Sr₃Co₂O₅Cl₂ [Imm2, No. 44], (110) face, Cl termination above Sr, from the bulk band edges
functional: r2SCAN+U
CBM depth below vacuum: 3.47 eV

BiNbO4 [C2/c], (111) surface, ending in O over O and BiO2, from the bulk band edges
functional: DFT-HSE06
CBM depth below vacuum: 4.73 eV

Y₂IrO₆ [P2₁/c, No. 14], (011) face, O termination above Y, O and O, from the bulk band edges
functional: DFT-HSE06
CBM depth below vacuum: 4.33 eV

NiScON [P4/mmm, No. 123], (110) face, NiScON termination above NiScON, from the bulk band edges
functional: DFT-HSE06
CBM depth below vacuum: 2.16 eV

ordered Rb₀.₅Li₀.₅F [C2/c, No. 15], (110) face, LiF termination above RbF, from the bulk band edges
functional: DFT-HSE06
CBM depth below vacuum: 0.20 eV

patronite VS₄ [C2/c, No. 15], (101̄) face, S (out of 3 S) termination above 2 S (out of 3 S) and S, from the bulk band edges
functional: DFT-HSE06
CBM depth below vacuum: 3.57 eV

Ba2RuF8 [C2/m], (010) surface, ending in 2 F over Ba2RuF4, from the bulk band edges
functional: DFT-r2SCAN
CBM depth below vacuum: 5.01 eV

monazite LaCrO₄, (011) face, O termination above O and LaCr, from the bulk band edges
functional: DFT-HSE06
CBM depth below vacuum: 4.32 eV

ordered W₀.₇₅Mo₀.₂₅Se₂ [P6̄m2, No. 187], (0001) face, Se termination above W, Se, Se and Mo, from the bulk band edges
functional: r2SCAN+rVV10
CBM depth below vacuum: 4.01 eV

Ba₂Ag₂NiO₂Se₂ [I4/mmm, No. 139], (001) face, half a layer of Se termination above Ba, from the bulk band edges
functional: DFT-r2SCAN
CBM depth below vacuum: 4.32 eV

MgHgSi2As4 [I-4], (001) surface, ending in half a plane of As over HgSi, from the bulk band edges
functional: DFT-r2SCAN
CBM depth below vacuum: 4.25 eV

CaBi₂O₄ [C2/c, No. 15], (111̄) face, O termination above Bi, BiO, 2 O, O and Bi, from the bulk band edges
functional: DFT-HSE06
CBM depth below vacuum: 2.38 eV